Simulation summary

Compound, Symmetry, Case, Functional, Result
MgZr, R-3m, "(11-20) surface, 9.1 Å film", DFT (PBEsol), density of states within about 0.2 eV of the Fermi energy 0.890 states/eV per atom
hexagonal close-packed elemental lead, -, -, WC, density of states within about 0.2 eV of the Fermi energy 0.530 states/eV per atom; avg. Fermi velocity vF 11.90 10⁵ m/s